Q: What does DFT-r2SCAN give for the (110) face of tetragonal CaCr4C4 (I4/m, tetragonal)?
A: The surface energy is 1.83 J/m2.

Task: estimate the r²SCAN+rVV10 result for the (101) surface of TiZnAl2 (P4/mmm).
Answer: surface energy 2.07 J/m2

Task: estimate the r²SCAN+rVV10 result for the (100) face of tetragonal LiCuGa2Te4 (I-4, tetragonal).
Answer: surface energy 0.56 J/m2

Task: estimate the DFT-r2SCAN result for the (210) surface of ScMoGe (Pnma).
Answer: surface energy 1.76 J/m2

Q: What does DFT-r2SCAN give for the (103) surface of MnFeB (Fmmm)?
A: The surface energy is 2.57 J/m2.

Task: estimate the r²SCAN+rVV10 result for the (001) face of monoclinic CuGa3(NO2)4(NO3)16 (C2, monoclinic) (remark: may be polar).
Answer: surface energy 0.31 J/m2

Task: estimate the DFT-r2SCAN result for the (40-1) surface of Lu12Sb3PO28 (C2/m).
Answer: surface energy 1.16 J/m2

Q: What does RPBE give for the (001) face of monoclinic RhBiSb (P2_1/c, monoclinic)?
A: The surface energy is 0.61 J/m2.

Task: estimate the DFT-r2SCAN result for the (001) face of monoclinic Ga24Ge5O46(CO2) (P2/m, monoclinic) (remark: may be polar).
Answer: surface energy 1.25 J/m2

Q: What does DFT-r2SCAN give for the (210) face of triclinic Be8Sn7SiAs12P4 (P1, triclinic)?
A: The surface energy is 0.87 J/m2.

Task: estimate the DFT-r2SCAN result for the (211) surface of Nb3Zn3C (Fd-3m).
Answer: surface energy 2.33 J/m2

Task: estimate the DFT-r2SCAN result for the (121) face of orthorhombic Mg3Mn4Si4 (Immm, orthorhombic).
Answer: surface energy 1.07 J/m2

Task: estimate the DFT-r2SCAN result for the (102) face of monoclinic lanthanum yttrium sulfide (P2_1/m, monoclinic).
Answer: surface energy 0.79 J/m2

Q: What does r²SCAN+rVV10 give for the (001) surface of Ag2WSe4 (I-42m)?
A: The surface energy is 0.17 J/m2.

Task: estimate the DFT-r2SCAN result for the (100) face of C15 HfFe2.
Answer: surface energy 2.74 J/m2

Task: estimate the DFT-r2SCAN result for the (21-31) face of hexagonal MgPtCd (P6_3/mmc, hexagonal).
Answer: surface energy 1.09 J/m2

Q: What does r²SCAN+rVV10 give for the (001) face of monoclinic RhSnS (P2_1/c, monoclinic)?
A: The surface energy is 1.17 J/m2.

Task: estimate the r²SCAN+rVV10 result for the (11-1) face of monoclinic C12N2F10 (C2/c, monoclinic).
Answer: surface energy 0.18 J/m2

Task: estimate the DFT-r2SCAN result for the (10-11) face of trigonal BiAlTeO6 (P312, trigonal) (remark: may be polar).
Answer: surface energy 1.17 J/m2

Task: estimate the DFT-r2SCAN result for the (130) surface of ZnZr6N4 (Cmcm).
Answer: surface energy 1.65 J/m2

Task: estimate the DFT-r2SCAN result for the (101) face of orthorhombic Mn5Ir (Cmmm, orthorhombic).
Answer: surface energy 2.04 J/m2

Q: What does DFT-r2SCAN give for the (11-1) face of monoclinic Ge5Te6 (C2/m, monoclinic)?
A: The surface energy is 0.15 J/m2.

Q: What does DFT-r2SCAN give for the (11-24) face of hexagonal HoCuGe (P6_3mc, hexagonal)?
A: The surface energy is 1.46 J/m2.

Q: What does r²SCAN+rVV10 give for the (100) face of monoclinic CoNiSb6 (C2/m, monoclinic) (non-spin-polarized)?
A: The surface energy is 0.84 J/m2.

Q: What does r²SCAN+rVV10 give for the (010) face of triclinic CoIn3Al8Sb12 (P1, triclinic)?
A: The surface energy is 0.79 J/m2.

Task: estimate the DFT-r2SCAN result for the (111) face of orthorhombic Er2CuGe6 (Amm2, orthorhombic).
Answer: surface energy 0.94 J/m2

Q: What does r²SCAN+rVV10 give for the (110) face of tetragonal Tl2ZnSiTe4 (I-42m, tetragonal) (remark: may be polar)?
A: The surface energy is 0.57 J/m2.

Task: estimate the r²SCAN+rVV10 result for the (101) surface of CsAu2Bi2 (C2/m).
Answer: surface energy 0.40 J/m2

Q: What does DFT-r2SCAN give for the (10-13) face of hexagonal YAg2Zn3 (P6/mmm, hexagonal)?
A: The surface energy is 1.28 J/m2.

Q: What does DFT-r2SCAN give for the (213) face of tetragonal Si2BP (I-42d, tetragonal) (remark: may be polar)?
A: The surface energy is 1.85 J/m2.

Q: What does DFT-r2SCAN give for the (100) face of tetragonal ordered Mg0.4Cd0.6Se (I-4m2, tetragonal)?
A: The surface energy is 0.44 J/m2.

Q: What does DFT-r2SCAN give for the (33-1) face of monoclinic Zn3TeS2 (Cc, monoclinic)?
A: The surface energy is 0.42 J/m2.